Calculated properties

Formula	Symmetry	Case	Theory	Remark	Result
VScSi2S2	P4mm	titanium at the vanadium position, 1 of 4 replaced	PBE	-	DOS within ~0.4 eV of EF 0.412 states/eV per atom
δ-TiH2	-	fluorine at the hydrogen position, 1 of 16 replaced	PBE	-	DOS within ~0.4 eV of EF 0.535 states/eV per atom
Mn (1 1 1) surface	Fm-3m	6.1 Å thin film	PBEsol	doubtful	DOS within ~0.2 eV of EF 1.713 states/eV per atom
Sn3Si	P-4m2	-	SevenNet-0 (machine-learned potential)	-	maximum zone-centre phonon frequency ω_max of the modelled cell 301.4 cm⁻¹; alloy formation energy referenced to the Fd-3m phases of silicon and tin 116.8 meV/atom
Sn4As3P	Pm-3m	sulfur at the phosphorus position, 1 of 4 replaced	MACE-MPA-0 (machine-learned potential)	-	ΔE_sub -0.92 eV
Pb3Se2Te (0 1 0) surface	C2/c	13.2 Å thin film	PBEsol	-	theoretical energy gap 0.53 eV
NaSnN	P63mc	In substituting for Sn, 1 in 8	r2SCAN	-	cell length a 3.349 Å; length of lattice vector c 10.85 Å; ⟨dNN⟩ (dopant site, 3-fold coordination) 2.190 Å; ΔV_atom/V_atom 0.829 %
Ir2CoSi6	Immm	-	PET-OMat-S (machine-learned potential)	-	Debye temperature from elastic constants 325.2 K
C49 TiSi2 (0 0 1) surface	-	3.6 Å thin film	PBEsol	-	DOS within ~0.2 eV of EF 0.670 states/eV per atom
CrCuS2	R3m	neutral hydrogen in an interstitial position, 28-atom supercell, referenced to the pure elements	r2SCAN	-	formation energy 1.01 eV
PtFe3	-	(111) thin film, around 11 angstroms thick, outermost iron swapped out for ruthenium	PBE	-	DOS within ~0.2 eV of EF 1.341 states/eV per atom; spin polarization near EF 9.51 %; maximum site-projected spin moment 2.567 Bohr magnetons
TiHfPbCaO6	Pm	-	revPBE+U	doubtful	electron effective mass 1.02 m_e
Rb3CsF4	Pm-3m	-	r2SCAN	-	B0 29 GPa
chalcopyrite GaLiTe2 (1 1 0) surface	I-42d	9.1 Å thin film	PBE	-	CBM depth below vacuum 3.78 eV
SnCaSiO5	C2/c	-	HSE06@PBE	-	theoretical largest gap near EF 4.947 eV; theoretical E_gap (HOMO-LUMO) 4.947 eV
Ca2BaS3	P-3m1	bromine at the sulfur position (next to 6 Ca), 1 of 12 replaced	r2SCAN	-	theoretical largest gap near EF 2.483 eV; theoretical E_gap (HOMO-LUMO) 0.000 eV